Cu18 O36 Sc17 Ti1 (space group P-3m1, #164) | r²SCANh (remark: the magnetic order is undecided) | total magnetic moment per atom 0.01 Bohr magnetons per atom
B2 LuRh | DFT-r2SCAN | total magnetic moment per atom 0.00 Bohr magnetons per atom
Cu8 Fe1 Nb4 O32 Sr8 Y3 (space group Imm2, #44) | r²SCAN+U (remark: the magnetic order is undecided) | total magnetic moment per atom 0.09 Bohr magnetons per atom
Sc5Ni2Ga5 (space group C2/m) | DFT-r2SCAN | total magnetic moment per atom 0.00 Bohr magnetons per atom
Ti2Co5GaB2 (space group P4/mbm) | DFT-r2SCAN | total magnetic moment per atom 0.15 Bohr magnetons per atom
BaNb2O6 (space group Pmma) | DFT-HSE06 | total magnetic moment per atom 0.00 Bohr magnetons per atom
Al47 Ca1 Sc16 (space group I4/mmm, #139) | DFT-r2SCAN | total magnetic moment per atom 0.00 Bohr magnetons per atom
Ni2 Si1 Y1 (space group Pnma, #62) | DFT-r2SCAN | total magnetic moment per atom 0.00 Bohr magnetons per atom
Al1 Au1 Hf1 (space group P-6m2, #187) | DFT-r2SCAN | total magnetic moment per atom 0.00 Bohr magnetons per atom
Mo4 O15 Y2 (space group P21/c, #14) | DFT-r2SCAN | total magnetic moment per atom 0.00 Bohr magnetons per atom
As1 C2 Sc4 (space group Cmcm, #63) | DFT-PBEsol (remark: the magnetic order is undecided) | total magnetic moment per atom 0.11 Bohr magnetons per atom
WMo7 (space group R-3m) | DFT-r2SCAN | total magnetic moment per atom 0.00 Bohr magnetons per atom
Ge1 Sc1 V1 (space group I4/mmm, #139) | DFT-r2SCAN | total magnetic moment per atom 0.00 Bohr magnetons per atom
Nd7DySe8 (space group Fm-3m) | r²SCAN+rVV10 (remark: 4f moments left out) | total magnetic moment per atom 0.00 Bohr magnetons per atom
Lu3InN2 (space group P63/mmc) | DFT-r2SCAN | total magnetic moment per atom 0.00 Bohr magnetons per atom
Cr1 F6 Hf1 (space group I4/mmm, #139) | r²SCAN+U | total magnetic moment per atom 0.00 Bohr magnetons per atom
Ag16 Cd7 Mn1 O32 Si8 (space group P1, #1) | DFT-r2SCAN (remark: the magnetic order is undecided) | total magnetic moment per atom 0.08 Bohr magnetons per atom
Cs1 Sb1 Sn1 Te3 (space group P21/m, #11) | r²SCAN+rVV10 | total magnetic moment per atom 0.00 Bohr magnetons per atom
Nb (space group Im-3m, #229) | DFT-r2SCAN | total magnetic moment per atom 0.00 Bohr magnetons per atom
Cu2 Dy1 Ga2 (space group I4/mmm, #139) | DFT-r2SCAN (remark: 4f moments left out) | total magnetic moment per atom 0.00 Bohr magnetons per atom
Sb1 Si1 Te3 (space group P-31m, #162) | DFT-HSE06 | total magnetic moment per atom 0.00 Bohr magnetons per atom
O5 Ti1 Tm2 (space group Pnma, #62) | DFT-r2SCAN (remark: 4f moments left out) | total magnetic moment per atom 0.00 Bohr magnetons per atom
S1 Si2 Th3 (space group Immm, #71) | DFT-r2SCAN | total magnetic moment per atom 0.00 Bohr magnetons per atom
Rb2Mn2C12O12·2H2O (space group P21/c, #14) | DFT-r2SCAN | total magnetic moment per atom 0.00 Bohr magnetons per atom
O3 Pb1 Ti1 (space group Pbam, #55) | DFT-HSE06 | total magnetic moment per atom 0.00 Bohr magnetons per atom
ordered Mg0.25Zn0.75S (space group Pmn21, #31) | DFT-r2SCAN | total magnetic moment per atom 0.00 Bohr magnetons per atom
HoRhSb (space group Pnma) | DFT-r2SCAN (remark: 4f moments left out) | total magnetic moment per atom 0.00 Bohr magnetons per atom
Te2 V1 (space group C2/m, #12) | r²SCAN+rVV10 (remark: the magnetic order is undecided) | total magnetic moment per atom 0.43 Bohr magnetons per atom
U8NbSb8Te7 (space group I4mm) | r²SCAN+rVV10 (remark: the magnetic order is undecided) | total magnetic moment per atom 0.85 Bohr magnetons per atom
Tb5Zn4Tl (space group P4/mmm) | DFT-r2SCAN (remark: 4f moments left out; the magnetic order is undecided) | total magnetic moment per atom 0.01 Bohr magnetons per atom
GeNbTe6 (space group P-1) | r²SCAN+rVV10 | total magnetic moment per atom 0.00 Bohr magnetons per atom
Sr16MoSi7O32 (space group P1) | DFT-PBEsol | total magnetic moment per atom 0.00 Bohr magnetons per atom